F$_8$NiY$_2$ (C2/m, #12)
functional: HSEsol
theoretical band gap: 6.00 eV

As$_2$Cd (P4$_1$2$_1$2, #92), (0 0 1)-oriented surface, 15.5 Å thick
functional: HSE
theoretical smallest direct gap: 1.899 eV

Al$_5$BaZn$_2$ (Immm, #71)
functional: GAM
remark: doubtful: it includes the strain energy of another functional's geometry
formation energy from the elements: 0.25 eV per atom

CoSi$_2$WZr (I$\bar{4}$m2, #119)
functional: AM05
electronic DOS in a window of about ±0.4 eV centered on the Fermi energy: 0.890 states/eV per atom
DOS spin polarization near E$_F$: -19.60 %
maximum local spin moment: 0.919 μB

Ti2WCu (P4/mmm), neutral W vacancy, 32-atom cell
functional: r²SCAN
remark: doubtful: a label or description may not fit the structure that was computed
avg. 1NN radial relaxation around the defect (+ outward, − inward): -0.035 Å

Al$_2$NiO$_4$ (I4$_1$/amd, #141)
functional: r²SCAN
remark: doubtful: this method may have relaxed the cell to another structure than the given one
electronic DOS in a window of about ±0.4 eV centered on the Fermi energy: 0.125 states/eV per atom
maximum local spin moment: 1.642 μB

Mg2NiCu3 (R-3m), Zn substituting for Mg, 1 in 8
functional: GGA-PBEsol
substitution energy: 0.41 eV

Pt6Cu2Zn (Fmmm)
functional: HSE
theoretical band gap: 0.00 eV

LiCdInSe3 (Cm)
functional: rMS-RPBEl
harmonic average of the effective mass of holes over crystal directions: 0.456 m₀

BaBiP$_2$Pd$_4$ (P4/mmm, #123), Pb$_{\mathrm{Bi}}$, substituted fraction x = 1/4
functional: r²SCAN+SOC
electronic DOS in a window of about ±0.4 eV centered on the Fermi energy: 0.597 states/eV per atom

CF$_2$Ti$_2$, Va$_{\mathrm{C}}^{0}$ in a sheet, supercell of 45 atoms
functional: r²SCAN+D3(BJ)-ATM
work function Φ: 4.62 eV

CuMg$_4$Zn (I422, #97), (1 0 0)-oriented surface, 9.8 Å thick
functional: r²SCAN+D3(BJ)
work function Φ: 3.60 eV